Calculated properties

## orthorhombic distrontium cerate (Sr₂CeO₄) (space group Pbam, No. 55)
DFT-r2SCAN results
κ_lat along the a axis at 300 K from the phonon Boltzmann equation in r2SCAN: 5.47 W/m-K
κph(300 K) parallel to b from the Peierls–Boltzmann equation at the r²SCAN level: 5.26 W/m-K
c-axis phonon thermal conductivity κph at T = 300 K (Boltzmann transport equation, r²SCAN meta-GGA): 8.08 W/m-K
phonon mean free path at which the normalized cumulative κL reaches 0.5 (BTE with r2SCAN, T = 300 K): 34.9 nm
isotope-pure κph at T = 300 K, averaged over directions (BTE, r2SCAN): 6.29 W/m-K
four-phonon scattering fraction for heat-carrying modes at 300 K from the Boltzmann transport equation with r2SCAN: 6.0 %

## cubic Ca₆ZrO₈ (space group Fm3̄m, No. 225)
DFT-r2SCAN results
κ_lat along the a axis at 300 K from the phonon Boltzmann equation in r2SCAN: 7.44 W/m-K
κph(300 K) parallel to b from the Peierls–Boltzmann equation at the r²SCAN level: 7.44 W/m-K
c-axis phonon thermal conductivity κph at T = 300 K (Boltzmann transport equation, r²SCAN meta-GGA): 7.44 W/m-K
phonon mean free path at which the normalized cumulative κL reaches 0.5 (BTE with r2SCAN, T = 300 K): 63.3 nm
isotope-pure κph at T = 300 K, averaged over directions (BTE, r2SCAN): 7.55 W/m-K
four-phonon scattering fraction for heat-carrying modes at 300 K from the Boltzmann transport equation with r2SCAN: 4.2 %

## monoclinic LaY₃Se₆ (space group P2₁/m, No. 11)
r2SCAN+rVV10 results
κ_lat along the a axis at 300 K from the phonon Boltzmann equation in r2SCAN: 1.87 W/m-K
κph(300 K) parallel to b from the Peierls–Boltzmann equation at the r²SCAN level: 3.50 W/m-K
c-axis phonon thermal conductivity κph at T = 300 K (Boltzmann transport equation, r²SCAN meta-GGA): 2.35 W/m-K
phonon mean free path at which the normalized cumulative κL reaches 0.5 (BTE with r2SCAN, T = 300 K): 22.2 nm
isotope-pure κph at T = 300 K, averaged over directions (BTE, r2SCAN): 2.61 W/m-K
four-phonon scattering fraction for heat-carrying modes at 300 K from the Boltzmann transport equation with r2SCAN: 4.8 %

## orthorhombic Cu₃TaTe₂S₂ (space group Cmm2, No. 35)
DFT-r2SCAN results
κ_lat along the a axis at 300 K from the phonon Boltzmann equation in r2SCAN: 5.05 W/m-K
κph(300 K) parallel to b from the Peierls–Boltzmann equation at the r²SCAN level: 4.79 W/m-K
c-axis phonon thermal conductivity κph at T = 300 K (Boltzmann transport equation, r²SCAN meta-GGA): 4.26 W/m-K
phonon mean free path at which the normalized cumulative κL reaches 0.5 (BTE with r2SCAN, T = 300 K): 69.8 nm
isotope-pure κph at T = 300 K, averaged over directions (BTE, r2SCAN): 4.77 W/m-K
four-phonon contribution to the total scattering rate of heat-carrying phonons at 300 K (r2SCAN): 10.1 %

## orthorhombic Ga₅As₃Se₃ (space group Pmm2, No. 25)
r2SCAN+rVV10 results
κ_lat along the a axis at 300 K from the phonon Boltzmann equation in r2SCAN: 14.80 W/m-K
κph(300 K) parallel to b from the Peierls–Boltzmann equation at the r²SCAN level: 6.37 W/m-K
c-axis phonon thermal conductivity κph at T = 300 K (Boltzmann transport equation, r²SCAN meta-GGA): 8.81 W/m-K
phonon mean free path at which the normalized cumulative κL reaches 0.5 (BTE with r2SCAN, T = 300 K): 92.9 nm
isotope-pure κph at T = 300 K, averaged over directions (BTE, r2SCAN): 10.32 W/m-K
four-phonon scattering fraction for heat-carrying modes at 300 K from the Boltzmann transport equation with r2SCAN: 13.5 %

## ErInO3 (space group P63cm)
DFT-r2SCAN results
κ_lat along the a axis at 300 K from the phonon Boltzmann equation in r2SCAN: 10.36 W/m-K
κph(300 K) parallel to b from the Peierls–Boltzmann equation at the r²SCAN level: 10.36 W/m-K
c-axis phonon thermal conductivity κph at T = 300 K (Boltzmann transport equation, r²SCAN meta-GGA): 12.62 W/m-K
phonon mean free path at which the normalized cumulative κL reaches 0.5 (BTE with r2SCAN, T = 300 K): 136.1 nm
isotope-pure κph at T = 300 K, averaged over directions (BTE, r2SCAN): 11.15 W/m-K
four-phonon scattering fraction for heat-carrying modes at 300 K from the Boltzmann transport equation with r2SCAN: 3.9 %

## rhombohedral tricalcium uranate (Ca₃UO₆) (space group R3̄, No. 148)
DFT-r2SCAN results
κ_lat along the a axis at 300 K from the phonon Boltzmann equation in r2SCAN: 6.29 W/m-K
κph(300 K) parallel to b from the Peierls–Boltzmann equation at the r²SCAN level: 6.29 W/m-K
c-axis phonon thermal conductivity κph at T = 300 K (Boltzmann transport equation, r²SCAN meta-GGA): 6.00 W/m-K
phonon mean free path at which the normalized cumulative κL reaches 0.5 (BTE with r2SCAN, T = 300 K): 55.1 nm
isotope-pure κph at T = 300 K, averaged over directions (BTE, r2SCAN): 6.21 W/m-K
four-phonon scattering fraction for heat-carrying modes at 300 K from the Boltzmann transport equation with r2SCAN: 3.0 %

## Cd4TeS3 (space group Pmn21)
r2SCAN+rVV10 results
κ_lat along the a axis at 300 K from the phonon Boltzmann equation in r2SCAN: 3.68 W/m-K
κph(300 K) parallel to b from the Peierls–Boltzmann equation at the r²SCAN level: 3.49 W/m-K
c-axis phonon thermal conductivity κph at T = 300 K (Boltzmann transport equation, r²SCAN meta-GGA): 4.24 W/m-K
phonon mean free path at which the normalized cumulative κL reaches 0.5 (BTE with r2SCAN, T = 300 K): 108.0 nm
isotope-pure κph at T = 300 K, averaged over directions (BTE, r2SCAN): 3.87 W/m-K
four-phonon scattering fraction for heat-carrying modes at 300 K from the Boltzmann transport equation with r2SCAN: 24.4 %

## EuY2O4 (space group Fd-3m)
DFT-r2SCAN results
remark: without scattering by spins
κ_lat along the a axis at 300 K from the phonon Boltzmann equation in r2SCAN: 14.53 W/m-K
κph(300 K) parallel to b from the Peierls–Boltzmann equation at the r²SCAN level: 14.53 W/m-K
c-axis phonon thermal conductivity κph at T = 300 K (Boltzmann transport equation, r²SCAN meta-GGA): 14.53 W/m-K
isotope-pure κph at T = 300 K, averaged over directions (BTE, r2SCAN): 14.57 W/m-K
largest eigenvalue of κ_lat (r2SCAN, phonon BTE, T = 300 K): 14.53 W/m-K

## monoclinic BiWSbO₆ (space group C2, No. 5)
DFT-r2SCAN results
κ_lat along the a axis at 300 K from the phonon Boltzmann equation in r2SCAN: 1.68 W/m-K
κph(300 K) parallel to b from the Peierls–Boltzmann equation at the r²SCAN level: 2.98 W/m-K
c-axis phonon thermal conductivity κph at T = 300 K (Boltzmann transport equation, r²SCAN meta-GGA): 3.67 W/m-K
phonon mean free path at which the normalized cumulative κL reaches 0.5 (BTE with r2SCAN, T = 300 K): 5.8 nm
isotope-pure κph at T = 300 K, averaged over directions (BTE, r2SCAN): 2.78 W/m-K
four-phonon scattering fraction for heat-carrying modes at 300 K from the Boltzmann transport equation with r2SCAN: 11.7 %

## MgAs2 (space group I4122)
DFT-r2SCAN results
κ_lat along the a axis at 300 K from the phonon Boltzmann equation in r2SCAN: 6.24 W/m-K
κph(300 K) parallel to b from the Peierls–Boltzmann equation at the r²SCAN level: 6.24 W/m-K
c-axis phonon thermal conductivity κph at T = 300 K (Boltzmann transport equation, r²SCAN meta-GGA): 9.18 W/m-K
phonon mean free path at which the normalized cumulative κL reaches 0.5 (BTE with r2SCAN, T = 300 K): 68.0 nm
isotope-pure κph at T = 300 K, averaged over directions (BTE, r2SCAN): 7.29 W/m-K
four-phonon scattering fraction for heat-carrying modes at 300 K from the Boltzmann transport equation with r2SCAN: 8.0 %

## tetragonal Bi₂NiO₆ (space group P4₂/mnm, No. 136)
DFT-r2SCAN results
remark: without scattering by electrons or spins
κ_lat along the a axis at 300 K from the phonon Boltzmann equation in r2SCAN: 9.66 W/m-K
κph(300 K) parallel to b from the Peierls–Boltzmann equation at the r²SCAN level: 9.66 W/m-K
c-axis phonon thermal conductivity κph at T = 300 K (Boltzmann transport equation, r²SCAN meta-GGA): 10.02 W/m-K
isotope-pure κph at T = 300 K, averaged over directions (BTE, r2SCAN): 9.80 W/m-K
largest eigenvalue of κ_lat (r2SCAN, phonon BTE, T = 300 K): 10.02 W/m-K

## alpha-zinc orthovanadate
DFT-r2SCAN results
κ_lat along the a axis at 300 K from the phonon Boltzmann equation in r2SCAN: 3.07 W/m-K
κph(300 K) parallel to b from the Peierls–Boltzmann equation at the r²SCAN level: 3.05 W/m-K
c-axis phonon thermal conductivity κph at T = 300 K (Boltzmann transport equation, r²SCAN meta-GGA): 3.84 W/m-K
phonon mean free path at which the normalized cumulative κL reaches 0.5 (BTE with r2SCAN, T = 300 K): 33.5 nm
isotope-pure κph at T = 300 K, averaged over directions (BTE, r2SCAN): 3.33 W/m-K
four-phonon scattering fraction for heat-carrying modes at 300 K from the Boltzmann transport equation with r2SCAN: 8.7 %

## orthorhombic indium monosulfide
r2SCAN+rVV10 results
κ_lat along the a axis at 300 K from the phonon Boltzmann equation in r2SCAN: 3.58 W/m-K
κph(300 K) parallel to b from the Peierls–Boltzmann equation at the r²SCAN level: 5.83 W/m-K
c-axis phonon thermal conductivity κph at T = 300 K (Boltzmann transport equation, r²SCAN meta-GGA): 8.44 W/m-K
phonon mean free path at which the normalized cumulative κL reaches 0.5 (BTE with r2SCAN, T = 300 K): 90.6 nm
isotope-pure κph at T = 300 K, averaged over directions (BTE, r2SCAN): 5.96 W/m-K
four-phonon scattering fraction for heat-carrying modes at 300 K from the Boltzmann transport equation with r2SCAN: 6.1 %

## cubic Ba₄GeP₄ (space group P4̄3n, No. 218)
r2SCAN+rVV10 results
κ_lat along the a axis at 300 K from the phonon Boltzmann equation in r2SCAN: 2.38 W/m-K
κph(300 K) parallel to b from the Peierls–Boltzmann equation at the r²SCAN level: 2.38 W/m-K
c-axis phonon thermal conductivity κph at T = 300 K (Boltzmann transport equation, r²SCAN meta-GGA): 2.38 W/m-K
phonon mean free path at which the normalized cumulative κL reaches 0.5 (BTE with r2SCAN, T = 300 K): 111.5 nm
isotope-pure κph at T = 300 K, averaged over directions (BTE, r2SCAN): 2.38 W/m-K
four-phonon scattering fraction for heat-carrying modes at 300 K from the Boltzmann transport equation with r2SCAN: 5.9 %

## rhombohedral lead metastannate (PbSnO₃) (space group R3̄, No. 148)
r2SCAN+rVV10 results
κ_lat along the a axis at 300 K from the phonon Boltzmann equation in r2SCAN: 11.84 W/m-K
κph(300 K) parallel to b from the Peierls–Boltzmann equation at the r²SCAN level: 11.84 W/m-K
c-axis phonon thermal conductivity κph at T = 300 K (Boltzmann transport equation, r²SCAN meta-GGA): 1.99 W/m-K
phonon mean free path at which the normalized cumulative κL reaches 0.5 (BTE with r2SCAN, T = 300 K): 70.4 nm
isotope-pure κph at T = 300 K, averaged over directions (BTE, r2SCAN): 8.61 W/m-K
four-phonon scattering fraction for heat-carrying modes at 300 K from the Boltzmann transport equation with r2SCAN: 3.7 %

## Zn3TeS2 (space group Cc)
DFT-r2SCAN results
κ_lat along the a axis at 300 K from the phonon Boltzmann equation in r2SCAN: 14.55 W/m-K
κph(300 K) parallel to b from the Peierls–Boltzmann equation at the r²SCAN level: 12.53 W/m-K
c-axis phonon thermal conductivity κph at T = 300 K (Boltzmann transport equation, r²SCAN meta-GGA): 13.87 W/m-K
phonon mean free path at which the normalized cumulative κL reaches 0.5 (BTE with r2SCAN, T = 300 K): 216.8 nm
isotope-pure κph at T = 300 K, averaged over directions (BTE, r2SCAN): 14.36 W/m-K
four-phonon scattering fraction for heat-carrying modes at 300 K from the Boltzmann transport equation with r2SCAN: 17.2 %

## tetragonal Mg₂HgCdTe₄ (space group I4̄2m, No. 121)
r2SCAN+rVV10 results
κ_lat along the a axis at 300 K from the phonon Boltzmann equation in r2SCAN: 1.81 W/m-K
κph(300 K) parallel to b from the Peierls–Boltzmann equation at the r²SCAN level: 1.81 W/m-K
c-axis phonon thermal conductivity κph at T = 300 K (Boltzmann transport equation, r²SCAN meta-GGA): 1.26 W/m-K
phonon mean free path at which the normalized cumulative κL reaches 0.5 (BTE with r2SCAN, T = 300 K): 32.2 nm
isotope-pure κph at T = 300 K, averaged over directions (BTE, r2SCAN): 1.65 W/m-K
four-phonon scattering fraction for heat-carrying modes at 300 K from the Boltzmann transport equation with r2SCAN: 28.3 %

## chalcopyrite BeSiAs₂
r2SCAN+rVV10 results
κ_lat along the a axis at 300 K from the phonon Boltzmann equation in r2SCAN: 126.35 W/m-K
κph(300 K) parallel to b from the Peierls–Boltzmann equation at the r²SCAN level: 126.35 W/m-K
c-axis phonon thermal conductivity κph at T = 300 K (Boltzmann transport equation, r²SCAN meta-GGA): 128.89 W/m-K
phonon mean free path at which the normalized cumulative κL reaches 0.5 (BTE with r2SCAN, T = 300 K): 393.8 nm
isotope-pure κph at T = 300 K, averaged over directions (BTE, r2SCAN): 128.39 W/m-K
four-phonon scattering fraction for heat-carrying modes at 300 K from the Boltzmann transport equation with r2SCAN: 14.1 %

## rhombohedral ordered Sn₀.₂₅Ge₀.₇₅Te (space group R3m, No. 160)
r2SCAN+rVV10 results
κ_lat along the a axis at 300 K from the phonon Boltzmann equation in r2SCAN: 2.51 W/m-K
κph(300 K) parallel to b from the Peierls–Boltzmann equation at the r²SCAN level: 2.51 W/m-K
c-axis phonon thermal conductivity κph at T = 300 K (Boltzmann transport equation, r²SCAN meta-GGA): 2.03 W/m-K
phonon mean free path at which the normalized cumulative κL reaches 0.5 (BTE with r2SCAN, T = 300 K): 10.4 nm
isotope-pure κph at T = 300 K, averaged over directions (BTE, r2SCAN): 2.38 W/m-K
four-phonon scattering fraction for heat-carrying modes at 300 K from the Boltzmann transport equation with r2SCAN: 14.4 %

## Cd2SnGeP4 (space group I-4)
r2SCAN+rVV10 results
κ_lat along the a axis at 300 K from the phonon Boltzmann equation in r2SCAN: 13.70 W/m-K
κph(300 K) parallel to b from the Peierls–Boltzmann equation at the r²SCAN level: 13.70 W/m-K
c-axis phonon thermal conductivity κph at T = 300 K (Boltzmann transport equation, r²SCAN meta-GGA): 12.33 W/m-K
phonon mean free path at which the normalized cumulative κL reaches 0.5 (BTE with r2SCAN, T = 300 K): 308.1 nm
isotope-pure κph at T = 300 K, averaged over directions (BTE, r2SCAN): 13.83 W/m-K
four-phonon scattering fraction for heat-carrying modes at 300 K from the Boltzmann transport equation with r2SCAN: 16.2 %

## cubic ordered In₀.₈₇₅Al₀.₁₂₅As (space group F4̄3m, No. 216)
r2SCAN+rVV10 results
κ_lat along the a axis at 300 K from the phonon Boltzmann equation in r2SCAN: 15.68 W/m-K
κph(300 K) parallel to b from the Peierls–Boltzmann equation at the r²SCAN level: 15.68 W/m-K
c-axis phonon thermal conductivity κph at T = 300 K (Boltzmann transport equation, r²SCAN meta-GGA): 15.68 W/m-K
phonon mean free path at which the normalized cumulative κL reaches 0.5 (BTE with r2SCAN, T = 300 K): 294.3 nm
isotope-pure κph at T = 300 K, averaged over directions (BTE, r2SCAN): 15.71 W/m-K
four-phonon scattering fraction for heat-carrying modes at 300 K from the Boltzmann transport equation with r2SCAN: 18.7 %

## monoclinic LiSrSbS₃ (space group P2₁/c, No. 14)
DFT-r2SCAN results
κ_lat along the a axis at 300 K from the phonon Boltzmann equation in r2SCAN: 1.59 W/m-K
κph(300 K) parallel to b from the Peierls–Boltzmann equation at the r²SCAN level: 1.27 W/m-K
c-axis phonon thermal conductivity κph at T = 300 K (Boltzmann transport equation, r²SCAN meta-GGA): 1.23 W/m-K
phonon mean free path at which the normalized cumulative κL reaches 0.5 (BTE with r2SCAN, T = 300 K): 17.4 nm
isotope-pure κph at T = 300 K, averaged over directions (BTE, r2SCAN): 1.37 W/m-K
four-phonon scattering fraction for heat-carrying modes at 300 K from the Boltzmann transport equation with r2SCAN: 6.4 %

## tetragonal PtVO₄ (space group I4₁md, No. 109)
DFT-r2SCAN results
remark: without scattering by spins
κ_lat along the a axis at 300 K from the phonon Boltzmann equation in r2SCAN: 19.24 W/m-K
κph(300 K) parallel to b from the Peierls–Boltzmann equation at the r²SCAN level: 19.24 W/m-K
c-axis phonon thermal conductivity κph at T = 300 K (Boltzmann transport equation, r²SCAN meta-GGA): 30.14 W/m-K
isotope-pure κph at T = 300 K, averaged over directions (BTE, r2SCAN): 22.94 W/m-K
largest eigenvalue of κ_lat (r2SCAN, phonon BTE, T = 300 K): 30.14 W/m-K